DFT results

MACE-MPA-0 (machine-learned potential) run on SnGe2SiS8 in P-4 finished: formation energy = -0.40 eV/atom